## amorphous InGaZnO4 of low density (5.24 g/cm³), Ga atom (bonded to 4 O; 3.80 Å from the defect) at interstitial H (charge -1; as H on metal; nearest metals Zn at 1.7 Å, Zn at 1.8 Å, In at 3.1 Å, In at 3.4 Å and Zn at 3.7 Å)
HSE06 on r2SCAN geometries results
remark: such values missed their lab check; a learned potential made the glass; the structure isn't a minimum in HSE06; usually not the lowest form at this charge; includes a lasting rearrangement of the glass
quadrupole coupling C_Q of ⁷¹Ga: -13.4 MHz